{"formula": "F-43m BAs with [O_As] = 1.1×10²¹ cm⁻³ (3.12% of As sites)", "case": "neutral dopants in a periodic supercell, undoped r2SCAN lattice parameters, C_2v site symmetry, without SOC", "xc": "r²SCAN", "remark": "not checked against measurements; another form is close in energy, and other methods may prefer it; one dopant per cell can't show mixed charge states", "free-carrier-to-dopant ratio n_free/N_dop (carriers in host bands)": 0.00}
{"formula": "Mo-doped 2H-WS₂ (P63/mmc) with 4.17% of W sites substituted (7.7×10²⁰ cm⁻³)", "case": "neutral dopants periodically arranged in the layered bulk, cell fixed to the undoped r2SCAN+rVV10 one, spin-orbit interaction omitted", "xc": "r2SCAN on r2SCAN+rVV10 geometries", "remark": "not checked against measurements", "free-carrier-to-dopant ratio n_free/N_dop (carriers in host bands)": 0.00}
{"formula": "3C-SiC (F-43m) with Ti on 3.12% of the C sites (1.5×10²¹ cm⁻³)", "case": "periodic array of neutral dopants, at the undoped r2SCAN lattice, site symmetry 3m, no spin-orbit coupling", "xc": "r²SCAN", "remark": "not checked against measurements", "free-carrier-to-dopant ratio n_free/N_dop (carriers in host bands)": 0.00}
{"formula": "N-doped SiGe (F-43m, 2.2×10²⁰ cm⁻³, 0.926% of Ge sites substituted)", "case": "ordered alloy, periodic neutral dopants on 3m-symmetry sites, pristine r2SCAN cell, no SOC", "xc": "TASK on r2SCAN geometries", "remark": "not checked against measurements; one dopant per cell can't show mixed charge states", "free-carrier-to-dopant ratio n_free/N_dop (carriers in host bands)": 0.00}
{"formula": "Si-doped AlSb (F-43m, 2.7×10²⁰ cm⁻³, 1.56% of Al sites substituted)", "case": "periodically repeated neutral impurity, at the pure host's r2SCAN+rVV10 lattice constants, SOC not included", "xc": "LAK on r2SCAN geometries", "remark": "not checked against measurements; one dopant per cell can't show mixed charge states", "free-carrier-to-dopant ratio n_free/N_dop (carriers in host bands)": 0.00}